Compound & Case & Functional & Remark & ΔE$_B$(Cu 2p) relative to the perfect crystal (initial state, mean of 2 atoms 2.9 Å from the defect centre) [eV] & Cu 2p binding energy shift from the defect-free crystal in the initial-state approximation, for one atom 3.0 Å from the defect centre (lower value of 2 site types at this distance) [eV] & Cu 2p BE shift vs. defect-free bulk in the initial-state approximation (single atom 3.0 Å from the defect centre, higher-valued of 2 environments at this distance) [eV] & Initial-state Cu 2p BE shift vs. pristine bulk (one atom, 3.1 Å from defect center) [eV] & Cu 2p binding energy shift from the defect-free crystal in the initial-state approximation, for one atom 3.2 Å from the defect centre (lower value of 2 site types at this distance) [eV] & Cu 2p BE shift vs. defect-free bulk in the initial-state approximation (single atom 3.2 Å from the defect centre, higher-valued of 2 environments at this distance) [eV] \\
\hline
cuprite (copper(I) oxide) & Na–Zn complex (NaCu–ZnCu), charge state -1 & r²SCAN & such values missed their lab check, which had only other elements & -0.56 & -0.43 & -0.37 & -0.51 & -0.59 & -0.51 \\